DFT results

We ran DFT (r2SCAN) on monoclinic CaGeN (C2/m, No. 12) (temperature: 300) (remark: without scattering by electrons) and found that its lattice thermal conductivity in its best direction at 300 K by the Boltzmann equation in r2SCAN is 6.27 W/(m K), its mean lattice thermal conductivity with one isotope of each element at 300 K by the Boltzmann equation in r2SCAN is 4.71 W/(m K), its lattice thermal conductivity along a at 300 K by the Boltzmann equation in r2SCAN is 3.21 W/(m K), its lattice thermal conductivity along b at 300 K by the Boltzmann equation in r2SCAN is 4.50 W/(m K) and its lattice thermal conductivity along c at 300 K by the Boltzmann equation in r2SCAN is 5.03 W/(m K).
When rhombohedral CdAlSbTe (R3m, No. 160) is calculated with DFT (r2SCAN), the lattice thermal conductivity in its best direction at 300 K by the Boltzmann equation in r2SCAN is 9.83 W/(m K).
When chalcopyrite CdSiAs2 (I-42d) is calculated with DFT (r2SCAN), the lattice thermal conductivity in its best direction at 300 K by the Boltzmann equation in r2SCAN is 7.94 W/(m K).
We ran DFT (r2SCAN) on orthorhombic RbCu2TaTe4 (Ama2, No. 40) and found that its lattice thermal conductivity in its best direction at 300 K by the Boltzmann equation in r2SCAN is 0.48 W/(m K).
We ran DFT (r2SCAN) on Pb2Ga2S5 (Pna21) and found that its lattice thermal conductivity in its best direction at 300 K by the Boltzmann equation in r2SCAN is 1.08 W/(m K).
We ran DFT (r2SCAN) on rhombohedral ZnInAsTe (R3m, No. 160) and found that its lattice thermal conductivity in its best direction at 300 K by the Boltzmann equation in r2SCAN is 12.63 W/(m K) and its rise in the lattice thermal conductivity in r2SCAN at 300 K with one isotope of each element is 1.59 %.
We ran r²SCAN+rVV10 on wakefieldite (yttrium vanadate) and found that its lattice thermal conductivity in its best direction at 300 K by the Boltzmann equation in r2SCAN is 10.78 W/(m K).
When cubic CuSc5S8 (F-43m, No. 216) is calculated with DFT (r2SCAN), the lattice thermal conductivity in its best direction at 300 K by the Boltzmann equation in r2SCAN is 4.22 W/(m K).
When HoN (Fm-3m) is calculated with DFT (r2SCAN), the lattice thermal conductivity in its best direction at 300 K by the Boltzmann equation in r2SCAN is 21.40 W/(m K).
When beta-V2O5 (P21/m) is calculated with r²SCAN+rVV10, the lattice thermal conductivity in its best direction at 300 K by the Boltzmann equation in r2SCAN is 11.70 W/(m K).
We ran DFT (r2SCAN) on triclinic Hf3SnO8 (P1, No. 1) (temperature: 300) and found that its lattice thermal conductivity in its best direction at 300 K by the Boltzmann equation in r2SCAN is 7.67 W/(m K), its mean lattice thermal conductivity with one isotope of each element at 300 K by the Boltzmann equation in r2SCAN is 6.91 W/(m K), its share of the heat-carrying phonons' scattering that is by four-phonon collisions at 300 K by the Boltzmann equation in r2SCAN is 4.5 %, its free path beyond which half of the heat is carried at 300 K by the Boltzmann equation in r2SCAN is 44.5 nm, its lattice thermal conductivity along a at 300 K by the Boltzmann equation in r2SCAN is 7.42 W/(m K) and its lattice thermal conductivity along b at 300 K by the Boltzmann equation in r2SCAN is 7.37 W/(m K).
We ran DFT (r2SCAN) on monoclinic Sr2TmTaO6 (P21/c, No. 14) and found that its lattice thermal conductivity in its best direction at 300 K by the Boltzmann equation in r2SCAN is 3.54 W/(m K).
We ran DFT (r2SCAN) on rhombohedral Sr6ScGa(BO3)6 (R-3, No. 148) and found that its lattice thermal conductivity in its best direction at 300 K by the Boltzmann equation in r2SCAN is 3.21 W/(m K).
We ran DFT (r2SCAN) on tetragonal Li2PbGeO4 (I-42m, No. 121) and found that its lattice thermal conductivity in its best direction at 300 K by the Boltzmann equation in r2SCAN is 2.71 W/(m K).
When trigonal MgZn4Se5 (P3m1, No. 156) is calculated with DFT (r2SCAN), the lattice thermal conductivity in its best direction at 300 K by the Boltzmann equation in r2SCAN is 13.69 W/(m K), the mean lattice thermal conductivity with one isotope of each element at 300 K by the Boltzmann equation in r2SCAN is 12.85 W/(m K), the share of the heat-carrying phonons' scattering that is by four-phonon collisions at 300 K by the Boltzmann equation in r2SCAN is 14.3 %, the free path beyond which half of the heat is carried at 300 K by the Boltzmann equation in r2SCAN is 80.5 nm, the lattice thermal conductivity along a at 300 K by the Boltzmann equation in r2SCAN is 13.69 W/(m K) and the lattice thermal conductivity along b at 300 K by the Boltzmann equation in r2SCAN is 13.69 W/(m K).
When Ca2TiSnO6 (P21/c) (temperature: 300) is calculated with DFT (r2SCAN), the lattice thermal conductivity in its best direction at 300 K by the Boltzmann equation in r2SCAN is 6.14 W/(m K), the mean lattice thermal conductivity with one isotope of each element at 300 K by the Boltzmann equation in r2SCAN is 5.81 W/(m K), the share of the heat-carrying phonons' scattering that is by four-phonon collisions at 300 K by the Boltzmann equation in r2SCAN is 7.9 %, the free path beyond which half of the heat is carried at 300 K by the Boltzmann equation in r2SCAN is 31.8 nm, the lattice thermal conductivity along a at 300 K by the Boltzmann equation in r2SCAN is 5.72 W/(m K) and the lattice thermal conductivity along b at 300 K by the Boltzmann equation in r2SCAN is 5.55 W/(m K).
When β-aluminum trifluoride is calculated with DFT (r2SCAN), the lattice thermal conductivity in its best direction at 300 K by the Boltzmann equation in r2SCAN is 13.92 W/(m K).
When chalcopyrite silver indium disulfide is calculated with r²SCAN+rVV10, the lattice thermal conductivity in its best direction at 300 K by the Boltzmann equation in r2SCAN is 0.72 W/(m K).
When HgZn3S4 (Pmn21) is calculated with DFT (r2SCAN), the lattice thermal conductivity in its best direction at 300 K by the Boltzmann equation in r2SCAN is 4.58 W/(m K).
We ran DFT (r2SCAN) on monoclinic Sr2ZnWO6 (strontium zinc tungstate) (P21/c, No. 14) and found that its lattice thermal conductivity in its best direction at 300 K by the Boltzmann equation in r2SCAN is 2.83 W/(m K).
When monoclinic Cu2CdSiTe2S2 (C2, No. 5) is calculated with DFT (r2SCAN), the lattice thermal conductivity in its best direction at 300 K by the Boltzmann equation in r2SCAN is 3.91 W/(m K), the mean lattice thermal conductivity with one isotope of each element at 300 K by the Boltzmann equation in r2SCAN is 3.80 W/(m K), the share of the heat-carrying phonons' scattering that is by four-phonon collisions at 300 K by the Boltzmann equation in r2SCAN is 13.2 %, the free path beyond which half of the heat is carried at 300 K by the Boltzmann equation in r2SCAN is 136.1 nm, the lattice thermal conductivity along a at 300 K by the Boltzmann equation in r2SCAN is 3.61 W/(m K) and the lattice thermal conductivity along b at 300 K by the Boltzmann equation in r2SCAN is 3.91 W/(m K).
We ran r²SCAN+rVV10 on orthorhombic CuGeAsSe (Pca21, No. 29) (temperature: 300) and found that its lattice thermal conductivity in its best direction at 300 K by the Boltzmann equation in r2SCAN is 8.10 W/(m K), its mean lattice thermal conductivity with one isotope of each element at 300 K by the Boltzmann equation in r2SCAN is 7.55 W/(m K), its share of the heat-carrying phonons' scattering that is by four-phonon collisions at 300 K by the Boltzmann equation in r2SCAN is 12.0 %, its free path beyond which half of the heat is carried at 300 K by the Boltzmann equation in r2SCAN is 161.0 nm, its lattice thermal conductivity along a at 300 K by the Boltzmann equation in r2SCAN is 7.27 W/(m K) and its lattice thermal conductivity along b at 300 K by the Boltzmann equation in r2SCAN is 6.98 W/(m K).
When KTa3O8 (P21/c) is calculated with DFT (r2SCAN), the lattice thermal conductivity in its best direction at 300 K by the Boltzmann equation in r2SCAN is 3.16 W/(m K).
We ran r²SCAN+rVV10 on HgZnBe2Se4 (I-42m) and found that its lattice thermal conductivity in its best direction at 300 K by the Boltzmann equation in r2SCAN is 5.51 W/(m K) and its share of the lattice thermal conductivity in r2SCAN with dispersion forces at 300 K that is left in grains of 50 nm is 49.8 %.